Simulation summary

## orthorhombic Ti2NbMoN2 (Imm2), in the Ti2VMoN2 lattice
r2SCAN results
EPC constant λ: 0.616
electronic MFP λ_e (T = 300 K): 2.609 nm

## cubic MgScAu2 (Fm-3m)
r2SCAN results
remark: doubtful: two programs disagree under PBEsol
EPC constant λ: 0.462

## orthorhombic Zr2WSi6 (C222)
r2SCAN results
EPC constant λ: 0.279
electronic MFP λ_e (T = 300 K): 13.25 nm

## orthorhombic AuPt3 (Pmmm), in the RhPt3 lattice
r2SCAN results
EPC constant λ: 0.372
electronic MFP λ_e (T = 300 K): 8.820 nm

## cubic V6SiAs (Pm-3)
PBEsol results
remark: doubtful
EPC constant λ: 1.358
electronic MFP λ_e (T = 300 K): 1.262 nm

## BaLaPt4 (F-43m)
r2SCAN results
EPC constant λ: 0.694
electronic MFP λ_e (T = 300 K): 4.099 nm

## orthorhombic Ta6MoRh (Cmmm)
r2SCAN results
EPC constant λ: 0.445
electronic MFP λ_e (T = 300 K): 7.402 nm

## FeB-type HfSi
r2SCAN results
EPC constant λ: 0.146
electronic MFP λ_e (T = 300 K): 18.10 nm

## orthorhombic Sr2GaGe (Amm2)
PBEsol results
remark: doubtful
EPC constant λ: 0.272
electronic MFP λ_e (T = 300 K): 5.238 nm

## B19 MoIr (Pmma)
PBEsol results
EPC constant λ: 0.466
electronic MFP λ_e (T = 300 K): 7.805 nm

## orthorhombic TiGe (Pnma)
PBEsol results
remark: doubtful
EPC constant λ: 0.099
electronic MFP λ_e (T = 300 K): 16.07 nm

## cubic TaMo3 (Fm-3m)
r2SCAN results
EPC constant λ: 0.305
electronic MFP λ_e (T = 300 K): 14.60 nm

## orthorhombic WMo2 (Cmme)
PBEsol results
EPC constant λ: 0.378
electronic MFP λ_e (T = 300 K): 12.81 nm

## orthorhombic Y2Rh2In (Immm)
r2SCAN results
EPC constant λ: 0.498
electronic MFP λ_e (T = 300 K): 5.159 nm

## cubic MgHfIrZn (F-43m)
r2SCAN results
EPC constant λ: 0.502
electronic MFP λ_e (T = 300 K): 4.294 nm

## WMoPt2 (Cmmm)
r2SCAN results
remark: doubtful
EPC constant λ: 0.630
electronic MFP λ_e (T = 300 K): 4.558 nm

## cubic Li2PtGa (F-43m)
PBEsol results
EPC constant λ: 0.408
electronic MFP λ_e (T = 300 K): 10.83 nm

## trigonal Ga4N3As (P3m1), (10-10) biaxial strain, ε = +1.5%
PBEsol results
EPC constant λ: 0.407
electronic MFP λ_e (T = 300 K): 10.50 nm

## orthorhombic ordered Ta1.5Nb1.5Ir (Pmm2)
r2SCAN results
EPC constant λ: 0.296
electronic MFP λ_e (T = 300 K): 8.024 nm

## cubic TiTaWCu (F-43m)
r2SCAN results
EPC constant λ: 0.524
electronic MFP λ_e (T = 300 K): 3.611 nm

## PdNiSi2 (Pmc21)
r2SCAN results
EPC constant λ: 0.304
electronic MFP λ_e (T = 300 K): 10.58 nm

## orthorhombic W2RuCu (Cmmm), in the W2RuPt lattice
r2SCAN results
EPC constant λ: 0.566
electronic MFP λ_e (T = 300 K): 5.889 nm

## orthorhombic Ru2IrNi (Pmm2)
r2SCAN results
EPC constant λ: 0.550
electronic MFP λ_e (T = 300 K): 3.723 nm

## cubic HfZnNiAl (F-43m)
r2SCAN results
remark: doubtful: two programs disagree under PBEsol
EPC constant λ: 0.530